First-principles data

TeSe3O8 in Pm, monoclinic / r²SCAN+D3(BJ) / photon energy at which the absorption coefficient reaches 10 μm⁻¹: 4.334 eV / reflectivity at 589 nm: 14.19 % / real part of the complex refractive index at 589 nm: 2.209 / extinction coefficient at 589 nm: 0.000 / real part of the complex refractive index at 193 nm: 2.206 / extinction coefficient at 193 nm: 1.486
Te2O3F2 in P-1, triclinic, +3.6% uniaxial strain along [100] / r²SCANh / photon energy at which the absorption coefficient reaches 10 μm⁻¹: 4.864 eV / reflectivity at 589 nm: 11.69 % / real part of the complex refractive index at 589 nm: 2.039 / extinction coefficient at 589 nm: 0.000 / real part of the complex refractive index at 193 nm: 2.112 / extinction coefficient at 193 nm: 1.145
Rb2Ag2ZrSe4 in C222, orthorhombic / r²SCAN / photon energy at which the absorption coefficient reaches 10 μm⁻¹: 2.907 eV / reflectivity at 589 nm: 19.73 % / real part of the complex refractive index at 589 nm: 2.598 / extinction coefficient at 589 nm: 0.000 / real part of the complex refractive index at 193 nm: 1.933 / extinction coefficient at 193 nm: 1.101
Cu2BiAlSe4 in I-42m, tetragonal / PBE0 / photon energy at which the absorption coefficient reaches 10 μm⁻¹: 2.909 eV / reflectivity at 589 nm: 26.06 % / real part of the complex refractive index at 589 nm: 3.086 / extinction coefficient at 589 nm: 0.002 / real part of the complex refractive index at 193 nm: 2.554 / extinction coefficient at 193 nm: 1.982